DFT results

Task: estimate the r2SCAN result for YAl₂N₃ in Cmc2₁.
Answer: mean force-constant self-term for Y 226 N/m, mean force-constant self-term for Al 339 N/m and mean force-constant self-term for N 280 N/m

Task: estimate the r2SCAN result for KLaP₂S₆ in P2₁/c.
Answer: mean force-constant self-term for K 26 N/m, mean force-constant self-term for La 99 N/m, mean force-constant self-term for P 393 N/m and mean force-constant self-term for S 146 N/m